Calculated properties

compound; symmetry; theory; result
ordered Ba2Mg0.5Zn0.5; P4/mmm, #123; r²SCAN; "average net Bader charge per Ba atom 0.70 e; average net Bader charge per Mg atom -1.27 e; average net Bader charge per Zn atom -1.51 e"
CoRhPt6; P4/mmm, #123; r²SCAN; "average net Bader charge per Co atom 0.77 e; average net Bader charge per Rh atom 0.30 e; average net Bader charge per Pt atom -0.18 e"
C24H26N2O2Si2; P-1; r2SCAN+rVV10; average net Bader charge per H atom 0.03 e
HfTi5; P-62m, #189; r²SCAN; average net Bader charge per Ti atom 0.26 e
C18H14N2O2; P-1; r2SCAN+rVV10; average net Bader charge per H atom 0.09 e
NaTlOsBr6; P-31c; r2SCAN+rVV10; "average net Bader charge per Na atom 0.87 e; average net Bader charge per Tl atom 0.73 e; average net Bader charge per Os atom 1.14 e; average net Bader charge per Br atom -0.46 e"
ordered Ba1.5Sr0.5Zn; P4mm, #99; r2SCAN+rVV10; "average net Bader charge per Ba atom 0.75 e; average net Bader charge per Sr atom 0.86 e; average net Bader charge per Zn atom -1.55 e"
C12H16Te2; P21, #4; r2SCAN+rVV10; average net Bader charge per C atom -0.12 e
FeRuAl2; I4/mmm, #139; r²SCAN; "average net Bader charge per Fe atom -0.65 e; average net Bader charge per Ru atom -3.02 e; average net Bader charge per Al atom 1.84 e"
C12H20CoN10O6; P-1, #2; r2SCAN+rVV10; "average net Bader charge per Co atom 1.45 e; average net Bader charge per C atom 0.35 e; average net Bader charge per O atom -1.28 e; average net Bader charge per N atom -0.63 e; average net Bader charge per H atom 0.42 e"
Ag2FeSn3Se8; R-3m, #166; r²SCAN; "average net Bader charge per Ag atom 0.35 e; average net Bader charge per Fe atom 1.07 e; average net Bader charge per Sn atom 1.34 e; average net Bader charge per Se atom -0.72 e"
Ca3Co2Ga9; Immm, #71; r²SCAN; "average net Bader charge per Ca atom 1.33 e; average net Bader charge per Co atom -0.25 e; average net Bader charge per Ga atom -0.39 e"